Computed values

When polar orthorhombic (Pca21) ZrO2 with Sc on 6.25% of the cation sites and compensating vacancies on 1.56% of the O sites ((111) film at +1% biaxial strain, one quasi-random Zr30Sc2O63 cell, single domain, axis 1 the long one and 3 along the polarization as counted from fluorite) is calculated with LDA (remark: not checked against measurements), the piezoelectric constant e33 is -1.34 C/m², the piezoelectric constant e31 is -1.06 C/m², the piezoelectric constant e32 is -1.58 C/m², the piezoelectric constant e15 is -0.15 C/m² and the piezoelectric constant e24 is 0.82 C/m². When the reaction SiH2CH3* → CH3* + SiH2* on Si-terminated C54-TiSi2(111) is calculated with r²SCAN+rVV10//rev-vdW-DF2 (remark: the same calculation in rev-vdW-DF2 missed its lab check), the activation barrier from the adsorbed reactant is 0.92 eV. When one NH3 molecule in organosilicate glass (SiCOH) with CH2 as a quarter of its bridges (modelled as Si32C16O48H32) (at one cell's lowest site, centred 2.22 Å from the nearest atom of the undisturbed glass, closest contact H to H 2.28 Å, at rest) is calculated with r²SCAN+rVV10 (remark: the glass is a bond-switching model), the Bader charge of the molecule is 0.02 e, the longest bond length in the molecule is 1.022 Å, the largest displacement of an atom of the glass is 0.23 Å and the strain energy of the glass is 0.03 eV. When an adatom of O on the Se face of free-standing Janus 2H-MoSSe monolayer is calculated with rev-vdW-DF2 (remark: not checked against measurements), the formation energy when neutral (from O2 gas) is 0.27 eV. We ran r2SCAN on substitutional Cd on the Hf site in hafnium oxide (HfO2) in Pca21 and found that its unpaired electrons (charge 0) is 0.0, its unpaired electrons (charge -1) is 1 and its unpaired electrons (charge -2) is 0.0. We ran PBEsol on HSE06 geometries on the complex formed by O at a substitutional site and a vacancy in C in Fd-3m (charge 0, spin 1, about C3v symmetry) and found that its net spin on all the C atoms is 1.99 electrons and its net spin on all the O atoms is 0.01 electrons. We ran HSE06 on r²SCAN geometries on an O atom (bonded to 3 In and 1 Zn; 3.89 Å from the defect) at an O vacancy (charge +2; the missing O was bonded to 1 In, 1 Ga and 1 Zn; nearest metals In at 2.6 Å, Zn at 2.9 Å and Zn at 3.4 Å) in amorphous InGaZnO4 of low density (5.24 g/cm³) (remark: such values missed their lab check; a learned potential made the glass; includes a lasting rearrangement of the glass) and found that its quadrupole coupling C_Q of ¹⁷O is 4.58 MHz. We ran HSE06 on r²SCAN+rVV10 geometries on a free-standing (001) slab of polar orthorhombic (Pca21) Hf0.5Zr0.5O2 with 6 cation layers (polar axis c, Hf and Zr in alternate planes, with 1 × (O²⁻ added on the positive face and O²⁻ taken off on the negative face) per 26 Å² cell, faces named by its polarization as cut) (remark: not checked against measurements; the film left that phase as it relaxed, and what it became depends on the search; the k-mesh can miss a band edge) and found that its ionisation energy (polarization's positive face) is 8.04 eV, its ionisation energy (polarization's negative face) is 8.04 eV, its electron affinity (polarization's positive face) is 2.83 eV, its electron affinity (polarization's negative face) is 2.83 eV and its computed band gap (counting any surface states) is 5.21 eV. When the N interstitial in 2H-WS2 is calculated with r²SCAN+rVV10, the Bader charge of the N atom (defect charge 0) is -1.46 e and the Bader charge of the N atom (defect charge -1) is -1.43 e. When (Ca, Si) co-doped layered hexagonal AlN with 8.33% Ca and 8.33% Si on the cation sites, layers held flat (stress-free, one quasi-random Al40Ca4Si4N48 cell) is calculated with LDA (remark: not checked against measurements), the energy relative to the wurtzite phase is 194.8 meV per formula unit. When Ge-doped antipolar orthorhombic Pbca HfO2 with 25% of the cation sites occupied by Ge (stress-free, one quasi-random Hf24Ge8O64 cell) is calculated with PBEsol (remark: not checked against measurements), the shortest edge of the pseudocubic cell is 4.995 Å, the middle edge of the pseudocubic cell is 5.034 Å and the longest edge of the pseudocubic cell is 5.116 Å. When a pair of neutral S and Cd atoms in vacuum (lowest electronic state found, relative to the separate atoms) is calculated with scalar-relativistic ωB97M-V (remark: not checked against measurements), the interaction energy (0.25 Å apart) is 8194.8 eV, the interaction energy (0.3 Å apart) is 5461.2 eV, the interaction energy (0.35 Å apart) is 3779.1 eV, the interaction energy (0.4 Å apart) is 2645.4 eV, the interaction energy (0.45 Å apart) is 1902.4 eV and the interaction energy (0.5 Å apart) is 1405.6 eV. When AlFI2(ads) → AlFI(ads) + I(ads) on CoAl(110) with mixed Al/Co termination is calculated with harmonic transition-state theory on optB88-vdW//rev-vdW-DF2 (remark: the same calculation in rev-vdW-DF2 missed its lab check on barriers; a bond is so stretched that an adsorbate may be little more than its pieces), the log10 of the backward rate constant in s⁻¹ (300 °C, per site at unit coverages) is 7.5. When the cyclo[CH(SiCl)CHCHCHCH](a) → Cp(a) + SiCl(a) step on a CoSi(100) slab with mixed Co–Si termination is calculated with optB88-vdW//rev-vdW-DF2 (remark: the same calculation in rev-vdW-DF2 missed its lab check), the activation barrier from the adsorbed reactant is 0.74 eV. We ran r2SCAN on a Ga atom (neighbours O at 1.83, 1.83, 1.86 and 1.87 Å; nearest metal Zn at 3.12 Å; 4.72 Å from the defect) at an O vacancy (charge +1; the missing O was bonded to 2 Ga and 2 Zn; nearest metals Ga at 1.9 Å, Zn at 1.9 Å, Zn at 2.5 Å, Zn at 3.0 Å and Ga at 3.1 Å) in amorphous GaZnO_x (Ga/Zn = 1/1) (remark: not checked against measurements; a learned potential made the glass; this method's Ga and In couplings were 30 to 70% too small in two measured radicals; the isotropic part lacks core polarization; this form is never the stable one in HSE06) and found that its isotropic ⁶⁹Ga hyperfine coupling is 144 MHz, its principal ⁶⁹Ga hyperfine value (smallest in size) is 140 MHz, its principal ⁶⁹Ga hyperfine value (middle in size) is 140 MHz and its principal ⁶⁹Ga hyperfine value (largest in size) is 154 MHz. We ran r2SCAN on an O atom (bonded to 4 Hf at 2.10 to 2.22 Å; 3.2 Å from the defect's centre; 4.3 Å into the monoclinic HfO2(010) from the electrode's outer plane) at interstitial O (1.5 Å into the monoclinic HfO2(010) from the electrode's outer plane) in a stack of W(110)/m-HfO2(010)/W(110) (+5.6 O/nm²) (remark: one small model of the interface) and found that its Bader charge of O (ground state) is -1.39 e and its gain of electrons on the atom with a core hole (in the bands within about 1 eV of the Fermi level) is 0.00. We ran PBEsol ΔSCF on r²SCAN+rVV10 geometries on a C atom (bonded to 3 H and Si; one of 3 alike) of intact adsorbed SiMe3(OMe) on bare Mo(110) (coverage 0.89 per nm²) (remark: not checked against measurements; the hole is probably overscreened in this small cell; a charge-transfer final state, so the main line may lie higher) and found that its core-level C 1s binding-energy shift (relative to C bonded to 3 H and Si in gaseous SiMe3(OMe), after adding the adsorbate-free surface's work function) is 0.23 eV. We ran r2SCAN on an O atom (bonded to 2 In and 1 Ga; 2.95 Å from the defect) at an O vacancy (charge +2; the missing O was bonded to 4 In; nearest metals In at 2.0 Å, In at 2.3 Å, In at 2.4 Å, In at 2.4 Å and Ga at 3.3 Å) in amorphous indium gallium zinc oxide with an atomic ratio of In:Ga:Zn = 3:1:2 (remark: not checked against measurements; a learned potential made the glass; includes a lasting rearrangement of the glass; without the cell's charged background, about 0.2 eV higher per unit of positive charge; with the core hole its sign may differ) and found that its initial-state O 1s binding-energy shift (relative to its element's mean in the defect-free film) is -0.01 eV and its initial-state O 1s binding-energy shift (relative to the same atom without the defect) is 0.35 eV. When the H interstitial in 4H-SiC (in its lowest form at each charge) is calculated with r2SCAN (remark: not checked against measurements), the relaxation volume (charge +1, Fermi level at the valence band top) is 2.1 Å³, the relaxation volume (charge +1, Fermi level at the conduction band bottom) is 2.5 Å³, the slope of the formation energy with tensile biaxial strain in the (001) plane (charge +1, Fermi level at the valence band top) is -81 meV/%, the slope of the formation energy with tensile strain under uniaxial stress along [100] (charge +1, Fermi level at the valence band top, minimum over orientations) is -69 meV/% and the slope of the formation energy with tensile strain under uniaxial stress along [100] (charge +1, Fermi level at the valence band top, maximum over orientations) is -14 meV/%. We ran DD-RSH-CAM on substitutional Li on the In site in indium phosphide (InP) and found that its distance from the Li atom to its nearest neighbour, P (charge -1) is 2.40 Å and its displacement of the Li atom from the lattice site (charge -1) is 0.09 Å. When the aqueous cleavage of the Ge-S bond of Ge(OH)3-SGeH3 (a cluster model of sulfur-passivated germanium) by H3PO4 (3 further explicit waters, etchant at 1 mol/L, a second alternative to the lowest path found, associative path) is calculated with ωB97M-V/SMD//B3LYP-D4 (remark: this method missed its lab check), the Gibbs energy barrier at 25 °C (largest rise from the reactants or any minimum reached first) is 100.8 kJ/mol. We ran PBEsol ΔSCF on r²SCAN geometries on the H interstitial in α-quartz GeO2 in P3121 (charge +1, atom: Ge with 4 O at 1.72 to 1.90 Å, 2.4 Å from the defect) (remark: such values missed their lab check) and found that its core-level Ge 2p binding-energy shift (relative to the perfect crystal) is 1.25 eV. We ran HSE06 on r²SCAN geometries on a Zn atom (neighbours O at 1.87, 1.90 and 2.03 Å; nearest metal In at 2.80 Å; 1.8 Å from the defect) at an O vacancy (charge +1; the missing O was bonded to 1 In and 2 Zn; nearest metals Zn at 1.8 Å, In at 2.0 Å, Zn at 2.3 Å, Zn at 3.4 Å and Zn at 3.5 Å) in amorphous InZnO_x (In/Zn = 1/1) (remark: not checked against measurements; a learned potential made the glass; the isotropic part lacks core polarization; this form is never the stable one in HSE06) and found that its isotropic ⁶⁷Zn hyperfine coupling is 116 MHz, its principal ⁶⁷Zn hyperfine value (smallest in size) is 104 MHz, its principal ⁶⁷Zn hyperfine value (middle in size) is 108 MHz and its principal ⁶⁷Zn hyperfine value (largest in size) is 136 MHz. We ran HISS on a Si dangling bond (backed by two Ge and one Si) with P in place of the Si near the interface of HfO2/SiO2 on Si0.75Ge0.25(001) strained to Si (0.6 Å into the Si0.75Ge0.25 from interface 4, the lower (001) face of Si0.75Ge0.25 against SiO2) (remark: one site in one model; shallow levels aren't counted) and found that its stable charge across the gap of Si0.75Ge0.25 is 0.00 e. When gaseous Ti(vinyl)4⁻ (doublet, anion of: tetravinyltitanium) is calculated with ωB97X-D3(BJ), the zero-point energy is 4.394 eV. We ran HSE06 (relaxed in HSE06) on a substitutional nitrogen impurity (N_O) in an amorphous oxide of Ga and Zn in the atomic ratio 2:1 (at an O site originally bonded to Ga at 1.94 Å, Zn at 1.97 Å, Zn at 1.98 Å, Ga at 2.13 Å) (remark: a learned potential made the glass; not checked against measurements, and a related check on crystals missed; one site in one model) and found that its reaction energy of filling the O vacancy (negative if favourable) (from ½N2, charge 0 when empty and -1 when filled, Fermi level at the conduction band minimum) is -1.25 eV and its reaction energy of filling the O vacancy (negative if favourable) (from ½N2, charge +2 when empty and -1 when filled, Fermi level at the conduction band minimum) is -2.04 eV. When an O vacancy in amorphous In-Ga-Zn oxide (In:Ga:Zn = 10:1:1) (177-atom sample no. 6, Fermi level at the conduction band minimum, against ½O2) is calculated with HSE06 (relaxed in HSE06) (remark: a learned potential made the glass; not checked against measurements; corrected for the glass's own relaxation), the formation energy at the most stable site (charge 0) is 2.01 eV. We ran rev-vdW-DF2 on Al(CH3CH(CH2)CH3)2(N(CH3)2) adsorbed on Al-terminated Al3Ta(110) and found that its zero-point energy change on adsorption is -0.01 eV, its net Bader charge on the adsorbate is -0.97 e, its work function change on adsorption (one adsorbate per 1.86 nm²) is -0.44 eV and its highest harmonic wavenumber of the adsorbate is 3016 cm-1. When the reaction Si-CH3 + NH3 → Si-NH2 + CH4 of one molecule with one Si-CH3 bond in hydrogenated amorphous silicon carbide (SiC:H) with 42% H (modelled as Si40C44H60) (at one 1.89 Å bond picked as typical, with the attacked Si bonded to 4 C, and the leaving C to 3 H and 1 Si at angles of 111°, 111° and 112° to the bond, in the product) is calculated with r²SCAN+rVV10 (remark: the glass is a bond-switching model), the distance from the attacked Si to the molecule's N is 1.74 Å. When an In atom (neighbours O at 2.11, 2.14, 2.17, 2.17 and 2.30 Å; nearest metal Zn at 3.00 Å; 2.15 Å from the defect) at an O vacancy (charge +2; the missing O was bonded to 4 In; nearest metals In at 2.1 Å, In at 2.2 Å, In at 2.4 Å, In at 2.8 Å and In at 3.6 Å) in amorphous In-Zn oxide (In:Zn = 5:1) is calculated with r²SCAN ΔSCF (remark: not checked against measurements; a learned potential made the glass; without the cell's charged background, about 0.2 eV higher per unit of positive charge), the core-level In 3d binding-energy shift (relative to its element's mean in the defect-free film) is 0.52 eV. When B2 RuGa (averaged over orientations, single crystal with fully diffuse surfaces) is calculated with RPBE + a Boltzmann size-effect model (remark: not checked against measurements; its bulk resistivity comes from a calculation that missed its lab check), the thin-film resistivity at 295 K (5 nm thick) is 19.2 μΩ cm, the thin-film resistivity at 295 K (10 nm thick) is 16.1 μΩ cm, the thin-film resistivity at 295 K (20 nm thick) is 14.5 μΩ cm and the thin-film resistivity at 295 K (50 nm thick) is 13.7 μΩ cm. We ran DD-RSH-CAM on the Cu interstitial in monoclinic As2Se3 in P21/c (remark: a lower state may be missing; less sure for a partly filled d or f shell; a charge may not be stable; this method missed its lab check) and found that its transition level above valence band (+2/+1) is 0.27 eV and its transition level below conduction band (+2/+1) is 1.92 eV.